rev-vdW-DF2//r2SCAN+rVV10 predicts that the reaction PhCOOH → C7H5O2* + H* (by C-H scission; PhCOOH = benzoic acid) on clean copper (111) surface (0.88 nm² supercell) (remark: not checked against measurements) has a reaction energy (from the separated reactants to the adsorbed products) of 0.43 eV.
transition-state theory on HSE06-D3(BJ)//r2SCAN+rVV10 gives dimethylbis(methylcyclopentadienyl)hafnium adsorbed on β-Si3N4(0001) with mixed OH/NH termination (6.0 and 6.0 groups per nm², respectively) (1.50 nm² surface unit cell, gas-phase pressure of 10 Pa) (remark: not checked against measurements; the slab has a lower form) a log10 of the equilibrium fractional coverage by the intact molecule, ignoring reactions (250 °C) of -6.8.
r2SCAN gives 3C-SiC (F-43m) with Te on 3.12% of the C sites (1.5×10²¹ cm⁻³) (periodic array of neutral dopants, at the undoped r2SCAN lattice, no spin-orbit coupling) (remark: the same calculation in HSE06 missed its lab check; the mass is rough, as the band is strongly mixed) an optical effective mass of the electrons of 0.417 m_e and a unscreened plasma energy of 3.16 eV.
PBEsol ΔSCF on r2SCAN+rVV10 geometries predicts that a surface Al atom (bonded to 5 O; 1.5 Å below the adsorbate-free surface's top heavy atom) beside reacted SiI4 (split into I3Si (on Al and O) and I (on Al)) on clean α-Al2O3(0001) slab (θ = 0.73 nm⁻²) (remark: its lab check passed, but had no case like this; its calibration, in a metal, may not carry over; other products may be lower) has a core-level Al 2p3/2 binding energy (from the vacuum level of the adsorbate-free surface, calibrated to one measured line) of 78.86 eV.
rev-vdW-DF2 predicts that AlH(dmap) adsorbed on Al/Ni-terminated NiAl(110) (dmap: 1-dimethylamino-2-propoxide) has a shortest bond from adsorbate Al to surface Ni of 2.35 Å, a shortest bond from adsorbate Al to surface Al of 2.86 Å, a shortest bond from adsorbate O to surface Al of 1.93 Å, a longest C-C bond length within the adsorbate of 1.53 Å, a Al-O bond length within the adsorbate of 1.86 Å and a C-O bond length within the adsorbate of 1.44 Å.
r2SCAN+rVV10 on r2SCAN geometries predicts that K_i in a-Si:H ([H] = 10 at.%) (charge q = +1, EF − E_VBM = Eg/2, mean of the per-cell minimum-energy sites) (remark: not checked against measurements; a learned potential made the glass; the glass settled further in some cells) has a solution energy (against bulk K) of -1.60 eV and a solution energy (against a free K atom) of -2.51 eV.
harmonic transition-state theory on RPBE//rev-vdW-DF2 gives *CHCHCCHO + *O → *CHCHCCO + *OH on Ir(111) a log10 of the forward rate constant in s⁻¹ (200 °C, per site at unit coverages) of -6.3, a log10 of the forward rate constant in s⁻¹ (300 °C, per site at unit coverages) of -2.9, a log10 of the forward rate constant in s⁻¹ (400 °C, per site at unit coverages) of -0.5 and a log10 of the backward rate constant in s⁻¹ (300 °C, per site at unit coverages) of -4.1.
PBEsol predicts that the band of the O-H stretch of weakly hydrogen-bonded OH bonded to Si (the higher in wavenumber of 2 such; one mode per cell) at the reacting site before the step O-H* + O-MoCl4* → (O)2MoCl3* + HCl (earlier: MoCl5 binds at O-H and loses Cl as HCl) on amorphous SiO2 surface model (OH coverage = 4.1 nm⁻²) (cell area 1.5 nm²) (remark: one small patch, and a learned potential made the glass) has a mean length of the stretching bonds of 0.979 Å.
r2SCAN+rVV10 predicts that bare amorphous HfO2 (1.19 nm² cell) (remark: one patch of a glass that a learned potential made) has a highest occupied level of the slab (relative to vacuum) of -7.09 eV and a lowest unoccupied level of the slab (relative to vacuum) of -2.80 eV.
r2SCAN gives Sb on the C site in 3C-CSi (q = +1) a displacement of Sb from the lattice site of 0.00 Å.
CCSD(T)//ωB97X-D3(BJ) gives the gas-phase dissociative ionization e⁻ + NiCl2(PH3) → NiCl2⁺ + PH3 + 2 e⁻ (remark: not checked against measurements; a ground state's spin is unsure) a thermochemical threshold energy at 0 K of 12.37 eV.
RPBE//rev-vdW-DF2 predicts that *Al(CH3)2Cl + *ScBr3 → *Al(CH3)2BrCl + *ScBr2 on the mixed Al/Sc-terminated Al3Sc(111) surface (remark: a lower path, on which other bonds change too, may exist; only an estimate, as no saddle converged) has an activation barrier from the separately adsorbed reactants of 1.13 eV.
r2SCAN-D4/SMD//B3LYP-D4 gives the splitting of the Ge-Ge bond by aqueous F⁻ in the Ge(GeH3)(OH)2-GeH3 cluster representing germanium (direct mechanism with no adduct intermediate, 3 additional explicit waters, etchant concentration 1 mol/L) (remark: this method missed its lab check) a Gibbs energy of the reactant complex relative to the separated reactants (25 °C) of 19.8 kJ/mol, a Gibbs energy of the first transition state relative to the separated reactants (Ge-F forms and Ge-Ge breaks, 25 °C) of 101.5 kJ/mol, a Gibbs energy of the intermediate relative to the separated reactants (with the bond broken and a new group on the center, 25 °C) of 90.0 kJ/mol, a Gibbs energy of the second transition state relative to the separated reactants (H transfer, 25 °C) of 97.2 kJ/mol and a Gibbs energy of the product complex relative to the separated reactants (25 °C) of 34.1 kJ/mol.
optB88-vdW//rev-vdW-DF2 gives the reaction Mo(CH3NCH2)(N(CH3)2)* → Mo(N(CH3)2)* + CH3NCH2* on Mo(110) (remark: this method puts whole depositions too far uphill) a reaction energy (each species adsorbed separately) of 0.53 eV.
r2SCAN+rVV10 predicts that adsorbed Co cluster of size n = 5 on Al(111) (lowest-energy 3D or upright configuration) has a shortest Co-Co distance within the cluster of 2.27 Å, a shortest distance to a surface Al atom of 2.36 Å, a net Hirshfeld spin moment on the cluster of 8.9 μB and an adhesion energy against the free cluster frozen in this shape (positive if bound) of 8.56 eV.
r2SCAN gives the Σ41 (540)[001] symmetric tilt grain boundary in CsCl-type RuAl (remark: not checked against measurements; a lower structure may exist; may depend on the cell's size) a grain boundary energy of 1.415 J/m² and an excess volume per area of 0.26 Å.
LAK predicts that Nb3Au2 (space group I4/mmm) (r2SCAN structure) has a ballistic conductance per area (across the (001) plane) of 0.475 ×10¹⁵ S/m², a ballistic conductance per area (across the (100) plane) of 0.651 ×10¹⁵ S/m², a ballistic conductance per area (across the (110) plane) of 0.647 ×10¹⁵ S/m², a ballistic conductance per area (across the (101) plane) of 0.645 ×10¹⁵ S/m² and a ballistic conductance per area (across the (111) plane) of 0.644 ×10¹⁵ S/m².
HSE06 on r2SCAN geometries predicts that a Zn atom (bonded to 4 O; 3.10 Å from the defect) at interstitial H (charge +1; as a hydroxyl; nearest metals Ga at 2.5 Å, Zn at 2.7 Å, In at 2.9 Å, Ga at 3.0 Å and In at 3.0 Å) in amorphous InGaZnO4 of low density (5.24 g/cm³) (remark: such values missed their lab check; a learned potential made the glass) has a quadrupole coupling C_Q of ⁶⁷Zn of 26.7 MHz.
PBE0-D3(BJ)//ωB97X-D3(BJ) predicts that ion-pair production in the gas phase (e + TaBr2 → TaBr⁺ + Br⁻ + e) (remark: not checked against measurements; a ground state's spin is unsure) has a thermochemical threshold energy at 0 K of 8.54 eV.
scalar-relativistic MP2 predicts that an isolated pair of neutral Mo and Pt atoms (lowest electronic state found, head-on collision, by centre-of-mass energy) (remark: not checked against measurements) has a distance of closest approach (at 300 eV) of 0.958 Å, a distance of closest approach (at 1000 eV) of 0.727 Å and a distance of closest approach (at 3000 eV) of 0.533 Å.
r2SCAN ΔSCF on r2SCAN+rVV10 geometries predicts that an O atom (in Cl2HOTi; bonded to H and Ti, and to Ti of the surface) of the adsorbed product of the step O-TiCl3* + H2O → O-TiCl2(OH)* + HCl (earlier: TiCl4 binds at O-H and loses Cl as HCl) on hydroxyl-covered anatase TiO2(001) with a terminal OH density of 4.7 × 10¹⁴ cm⁻² (θ = 0.78 nm⁻²) (remark: not checked against measurements; the real surface's full reconstruction is left out; the product may have lower forms) has a core-level O 1s binding-energy shift (relative to O bonded to 2 H in gaseous H2O) of -2.29 eV, an initial-state part of the O 1s shift (relative to O bonded to 2 H in gaseous H2O) of 1.29 eV and a final-state (screening) part of the O 1s shift (relative to O bonded to 2 H in gaseous H2O) of -3.58 eV.
optB88-vdW//r2SCAN+rVV10 predicts that the reaction [C2H5O]* + Hf(NEtMe)4 → NEtMe* + [C2H5O]Hf(NEtMe)3 (Hf(NEtMe)4 = tetrakis(ethylmethylamido)hafnium) at a full inhibitor layer of ethanol (bound by EtOH → C2H5O* + ½ H2; 5.7 per nm²) on clean ruthenium (0001) surface (1.57 nm² supercell) (remark: not checked against measurements; an unconfirmed saddle) has a transition-state energy (relative to the separated reactants) of 1.36 eV and an activation barrier (from the adsorbed state) of 2.30 eV.
PBE0-D3(BJ)/SMD//B3LYP-D4 predicts that the aqueous cleavage of the Si-N bond of Si(CH3)(NH2)2-NHSiH3 (a cluster model of SiCN) by HF (3 further explicit waters, etchant at 1 mol/L, associative path) (remark: this method missed its lab check; probably overstates the barrier, as another protonated group would leave first; ωB97M-V's Si-N barriers are far below those from measured etch rates) has a Gibbs energy barrier at 25 °C (largest rise from the reactants or any minimum reached first, even off the path) of 64.9 kJ/mol and a log10 of the Eyring rate per bond in s⁻¹ (25 °C, 1 mol/L of etchant) of 1.4.
PBE0-D3(BJ)//ωB97X-D3(BJ) predicts that the gas-phase dissociative ionization e⁻ + Hdmamp → (CH3)2NCHC(CH3)2OH + H⁺ + 2 e⁻ (parent molecule: 1-dimethylamino-2-methyl-2-propanol) has a thermochemical threshold energy at 0 K of 17.37 eV.
CCSD(T)//ωB97X-D3(BJ) gives the gas-phase dissociative ionization e⁻ + AsOI → AsI⁺ + O + 2 e⁻ (remark: not checked against measurements) a thermochemical threshold energy at 0 K of 13.41 eV.
transition-state theory on optB88-vdW//r2SCAN+rVV10 gives dicarbonyl(cyclopentadienyl)(ethyl)ruthenium adsorbed on native oxide of tungsten, modeled as amorphous WO3 with 4.1 OH per nm² (1.46 nm² surface unit cell, gas-phase pressure of 10 Pa) (remark: not checked against measurements; one patch of a glass that a learned potential made) a log10 of the equilibrium fractional coverage by the intact molecule, ignoring reactions (250 °C) of -6.1.
PBEsol on HSE06 geometries gives the model's 4 O atoms bonded to three In in the amorphous In3GaZn2O8 in a stack of amorphous In3GaZn2O8 capped with amorphous Al2O3 (remark: atoms' shifts narrowly missed their lab check; one small model of the interface) a mean initial-state O 1s binding-energy shift (relative to the mean line inside the amorphous In3GaZn2O8) of -0.22 eV, a lowest initial-state O 1s binding-energy shift (relative to the mean line inside the amorphous In3GaZn2O8) of -0.31 eV and a highest initial-state O 1s binding-energy shift (relative to the mean line inside the amorphous In3GaZn2O8) of -0.09 eV.
PBE0-D3(BJ) predicts that gaseous YBr has an energy of the triplet relative to the singlet of 33.6 kJ/mol.
r2SCAN gives Ni diffusing interstitially in CTa2 (space group No. 164) a Bader charge of Ni (at the transition state) of -0.71 e, a magnetic moment of Ni (at the transition state) of 0.0 μB, a relaxation volume (at the transition state) of 16.1 Å³, a shortest Ni-C distance (at the transition state) of 1.87 Å and a shortest Ni-Ta distance (at the transition state) of 2.11 Å.
LAK + Landauer transport gives the asymmetric 88° grain boundary (0 -1 1)/(2 3 -1) in δ-Ni2Si (remark: the same calculation in r2SCAN missed its lab check on pure metals' clean boundaries) a specific resistance of 1.83 fΩ m², a mean electron reflection probability (incident from the (0 -1 1) grain) of 52.7 %, a mean electron reflection probability (incident from the (2 3 -1) grain) of 54.7 % and a Landauer conductance per area of 0.2927 ×10¹⁵ S/m².
LAK on r2SCAN geometries predicts that an In atom (neighbours O at 2.05, 2.13 and 2.18 Å; nearest metal Zn at 2.91 Å; 1.82 Å from the defect) with the most spin in its sphere at an O vacancy (charge +1; the missing O was bonded to 1 In, 2 Ga and 1 Zn; nearest metals In at 1.8 Å, Ga at 2.1 Å, Zn at 2.1 Å, Ga at 2.2 Å and In at 3.8 Å) in a-In–Ga–Zn–O with cation ratio In:Ga:Zn = 3:1:2 (remark: a learned potential made the glass; it may ionize in a larger cell; this form is never the stable one in HSE06) has a net s spin on the atom (in its PAW sphere) of 0.192 electrons, a net p spin on the atom (in its PAW sphere) of 0.100 electrons and a net d spin on the atom (in its PAW sphere) of -0.011 electrons.
r2SCAN+rVV10//rev-vdW-DF2 predicts that CH3CH2OH(ads) → CH2CH2OH(ads) + H(ads) on the Co(0001) surface (remark: the same calculation in rev-vdW-DF2 missed its lab check) has an activation barrier from the adsorbed reactant of 0.93 eV and an energy of the transition state relative to the gas-phase reactant of 0.15 eV.